Computed values

Formula	Space group	System	Method	Remark	Substitution energy E_sub [eV]
MoTiS₂Te₂	P3m1, No. 156	substitutional Bi on the Ti site (Bi_Ti), 1 out of 4	rev-vdW-DF2	-	3.83
Zn₄S₃Se	P3m1, No. 156	substitutional P on the S site (P_S) (site 1 of 3), 1 out of 12	WC	-	2.47
ZnCdTe₂	R3m, No. 160	substitutional Sb on the Cd site (Sb_Cd), 1 out of 7	r2SCAN+D3(BJ)-ATM	doubtful	2.88
MoW₃S₆Se₂	Pm, No. 6	substitutional P on the S site (P_S) (site 5 of 6), 1 out of 12	PET-OMat-S+D3(BJ) (machine-learned potential)	-	1.43
Ge₂Si	C2/m, No. 12	substitutional Al on the Ge site (Al_Ge) (next to 3 Ge and 1 Si), +0.5% biaxial strain in the (001) plane (cubic {311}), 1 in 24 substituted	PET-MAD-S 1.6 (machine-learned potential)	-	0.12
Sn₃CGe₂	P3m1, No. 156	substitutional Sb on the Sn site (Sb_Sn) (next to 4 Ge), 1 out of 12	r²SCAN	doubtful: it includes the strain energy of another functional's geometry	0.32
m-hafnium dioxide	-	substitutional Bi on the Hf site (Bi_Hf), 1 out of 8	r²SCAN	doubtful: it includes the strain energy of another functional's geometry	9.33
ferroelectric LiTaO3	R3c	Hg substituting for Li, 1 in 8	GGA-PBE	-	5.96
titanium mononitride	I4/mmm, No. 139	substitutional O on the N site (O_N), -1% (001) epitaxial strain, dopant fraction 1/16	GGA-PBEsol	-	-1.50
ZnMg₅O₆	C2/m, No. 12	substitutional Al on the Mg site (Al_Mg) (site 3 of 3), 1 out of 10	PET-OMAD-S+D3(BJ) (machine-learned potential)	-	1.80
NbHfC₂	R3̄m, No. 166	substitutional Mo on the Nb site (Mo_Nb), 1 out of 7	revTPSS	doubtful: it includes the strain energy of another functional's geometry	1.39
GeSi₂N₄	Pm, No. 6	substitutional S on the N site (S_N) (site 2 of 8), 1 out of 16	revPBE	doubtful: it includes the strain energy of another functional's geometry	3.18
molybdenum(IV) sulfide	-	substitutional Fe on the Mo site (Fe_Mo) in a sheet, 1 out of 12	GGA-PBEsol	-	3.17
α-CdSO4	Pmn21	Cu substituting for Cd, 1 in 4	PET-OMat-S (machine-learned potential)	-	2.35
calcite-type nitrate of soda	-	substitutional Hg on the Na site (Hg_Na), 1 out of 8	PBE+D3	doubtful: it includes the strain energy of another functional's geometry	4.01
In₃ScN₄	Pm3̄m, No. 221	substitutional Zr on the Sc site (Zr_Sc), 1 out of 4	SevenNet-0+D3(BJ) (machine-learned potential)	-	1.35
AlGa₂NAs₂	Imm2, No. 44	substitutional Bi on the As site (Bi_As) (next to 4 Ga), 1 out of 10	r²SCAN	doubtful: it includes the strain energy of another functional's geometry	2.05
PbSiC2	P3m1	Al substituting for Si (site 2 of 3), 1 in 9	r²SCAN	-	-0.07
zinc-blende magnesium selenide	-	substitutional Au on the Mg site (Au_Mg), 1 out of 27	PET-OMat-S (machine-learned potential)	-	3.01
In4AlGaP4As2	P2	Sn substituting for As, 1 in 4	MACE-MPA-0 (machine-learned potential)	-	1.15
TiZrN₂	R3̄m, No. 166	substitutional W on the Ti site (W_Ti), 1 out of 7	GGA-PBE	-	3.20
SiGe	Pmm2	Sb substituting for Ge (site 3 of 4), 1 in 12	GGA-PBE	doubtful: it includes the strain energy of another functional's geometry	0.88
4H-carborundum	P6₃mc, No. 186	substitutional N on the C site (N_C) (site 2 of 2), 1 out of 16	GGA-PBEsol	-	-0.34
Heusler LiAg2In	Fm-3m	Sn substituting for Li, 1 in 8	GGA-PBE	doubtful: it includes the strain energy of another functional's geometry	1.05